First-principles data

formula & symmetry & case & expt. & functional & result \\
\hline
Li2CdTe2 & P21/m & at 0.5 GPa & - & r2SCAN & unit-cell edge length a 4.520 Å; unit-cell edge length b 4.491 Å; unit-cell edge length c 13.20 Å; ρ 4.732 g/cm³; mean NN distance 2.818 Å; d$_{min}$(Te–first shell) 2.759 Å \\
ScGe$_{2}$SbTe$_{5}$ & P3m1 & +2% biaxial strain in the (0001) plane & - & r2SCAN+rVV10 & unit-cell edge length a 4.289 Å; unit-cell edge length c 16.82 Å; ρ 5.888 g/cm³; mean NN distance 2.944 Å; d$_{min}$(Sc–first shell) 2.895 Å; largest Sc–ligand distance in the first coordination shell 3.049 Å \\
C15 TaCr$_{2}$ & - & - & a = 6.947 Å (MgCu2 type); TaCr2 (phase not stated): density = 11.23 g/cm³ (X-ray density) & r2SCAN & unit-cell edge length a 6.894 Å; ρ 11.55 g/cm³; mean NN distance 2.577 Å \\
Mo & Im-3m & -1.5% biaxial strain in the (111) plane & unstrained Mo (Im-3m): a = 3.15 Å, density = 10 g/cm³ (rounded to integer) & r2SCAN & unit-cell edge length a 3.139 Å; ρ 10.31 g/cm³; mean NN distance 2.699 Å; d$_{min}$(Mo–first shell) 2.699 Å; largest Mo–ligand distance in the first coordination shell 2.774 Å; out-of-plane strain normal to (111) 1.584 % \\
GaAlPSb & P2/m & - & - & r2SCAN & unit-cell edge length a 7.165 Å; unit-cell edge length b 4.120 Å; unit-cell edge length c 7.181 Å; ρ 4.133 g/cm³; mean NN distance 2.462 Å; β (conventional cell) 109.0 degrees \\
Mg$_{2}$Al$_{3}$GaO$_{8}$ & R$\bar{3}$m & - & - & r2SCAN & unit-cell edge length a 5.739 Å; unit-cell edge length c 14.23 Å; ρ 4.017 g/cm³; mean NN distance 1.927 Å \\
AgInTe2 & P3m1 & - & AgInTe2 (chalcopyrite, I-42d): density = 6.12 g/cm³ (X-ray) & PBEsol & unit-cell edge length a 4.559 Å; unit-cell edge length c 7.383 Å; ρ 5.973 g/cm³; mean NN distance 2.739 Å; d$_{min}$(Te–first shell) 2.695 Å; largest Te–ligand distance in the first coordination shell 2.908 Å \\
CsNaPo & P4/nmm & - & - & HSE06 & unit-cell edge length a 5.459 Å; unit-cell edge length c 8.782 Å; ρ 4.631 g/cm³; mean NN distance 3.509 Å \\
Fe$_{3}$Pt$_{2}$PdNi$_{6}$ & Pmm2 & - & - & PBEsol & unit-cell edge length a 3.613 Å; unit-cell edge length b 3.649 Å; unit-cell edge length c 10.82 Å; ρ 11.82 g/cm³; mean NN distance 2.516 Å; d$_{min}$(Pt–first shell) 2.552 Å \\
rutile NbO$_{2}$ & - & - & a = 4.82, c = 2.98 Å (C4 (rutile type)), density = 5.9 g/cm³ (rutile type) & r2SCAN & unit-cell edge length a 4.942 Å; unit-cell edge length c 2.891 Å; ρ 5.874 g/cm³; mean NN distance 2.005 Å \\
Ga4As3Bi & P-43m & - & - & r2SCAN & unit-cell edge length a 5.840 Å; ρ 5.941 g/cm³; mean NN distance 2.511 Å \\
NiAl$_{5}$ & P$\bar{3}$m1 & - & - & r2SCAN & unit-cell edge length a 2.795 Å; unit-cell edge length c 13.00 Å; ρ 3.654 g/cm³; mean NN distance 2.626 Å \\